With r²SCAN, we obtain for Al3O3(PO4) (R3m) (remark: signs depend on the cell's orientation) a Pockels coefficient (r33) of -0.27 pm/V.
Calculations on BaSi7N10 (Pc, No. 7) with r²SCAN (remark: signs depend on the cell's orientation) yield a Pockels coefficient (r53) of 0.19 pm/V.
Calculations on α-quartz BeF2 (P3121, No. 152) with r²SCAN (remark: signs depend on the cell's orientation) yield a Pockels coefficient (r11) of -0.08 pm/V and a Pockels coefficient (r41) of 0.02 pm/V.
With r²SCAN, we obtain for MgBeS2 (Cm) (remark: signs depend on the cell's orientation) a Pockels coefficient (r31) of -0.03 pm/V.
Calculations on AgAlSe2 (P-4m2) with r2SCAN and r2SCAN+rVV10 (remark: signs depend on the cell's orientation) yield a Pockels coefficient (r13) of 0.42 pm/V.
Calculations on MgS (F-43m, No. 216) with r²SCAN (remark: signs depend on the cell's orientation) yield a Pockels coefficient (r41) of 0.26 pm/V.
Calculations on wurtzite GeSi (P63mc) with r²SCAN (remark: signs depend on the cell's orientation) yield a Pockels coefficient (r33) of -0.07 pm/V, a Pockels coefficient (r13) of -0.05 pm/V and a Pockels coefficient (r51) of -0.04 pm/V.